{"compound": "AlH3(N(CH3)3) adsorbate on Ru(0001) predosed with 5.9 Cl per square nanometre", "system": "1.02 nm² cell", "method": "optB88-vdW//rev-vdW-DF2", "remark": "the same calculation in rev-vdW-DF2 missed its lab check on clean surfaces; it may split as it lands", "change in adsorption energy from the clean surface (positive if weaker) [eV]": 0.50}
{"compound": "chemisorbed H atom on acac-modified Mo(321) (ligand density 2.4 nm⁻²)", "system": "1.67 nm² cell, acac: acetylacetonate", "method": "optB88-vdW//rev-vdW-DF2", "remark": "the same calculation in rev-vdW-DF2 missed its lab check on clean surfaces; the clean surface's cell may differ in width", "change in adsorption energy from the clean surface (positive if weaker) [eV]": 0.02}
{"compound": "H2 adsorbed on the (111) surface of Ir precovered with 2.5 Me-amd per nm²", "system": "1.61 nm² cell, Me-amd: N,N'-dimethylacetamidinate", "method": "rev-vdW-DF2", "remark": "this method missed its lab check on clean surfaces; the clean surface's cell may differ in width", "change in adsorption energy from the clean surface (positive if weaker) [eV]": -0.06}